DFT results

PET-MAD-S 1.6+D3(BJ) (machine-learned potential) gives the (110) surface of BaCaCdPAs in Cmc21 (12.7 Å film) a specific surface energy of 1.09 J/m^2. vdW-DF-C09 gives Rh2LaSbAs in P4/nmm (remark: doubtful: it includes the strain energy of another functional's geometry) a formation enthalpy of -0.87 eV atom⁻¹. r2SCAN meta-GGA gives Ni2YbAsP in Fmm2 a V/N of 14.8 Å³/atom. optB88-vdW predicts that Ga replacing Si (Ga_Si) in cobalt silicide Co3Si in P6_3/mmc (1 in 6) (remark: doubtful: it includes the strain energy of another functional's geometry) has a substitution energy E_sub of 1.22 eV.